formula & symmetry & method & result \\
\hline
Mo9Ge & P-1 & DFT (r2SCAN) & density ρ 10.00 g/cm^3; energy relative to competing phases 110 meV atom⁻¹; atomization energy per atom 5.41 eV atom⁻¹; electronic DOS g(E_F) 0.60 per eV per atom \\
BaIn2Ge2As2 & Cmcm & r2SCAN+rVV10 & E_f -0.35 eV atom⁻¹ \\
monoclinic Sn2LiK4N3 & P21 & DFT (r2SCAN) & density ρ 2.71 g/cm^3; energy relative to competing phases 43 meV atom⁻¹; atomization energy per atom 2.84 eV atom⁻¹ \\
SrMn3HfN5 & Cmc21 & DFT (r2SCAN) & magnetic moment per atom 0.00 μB per atom \\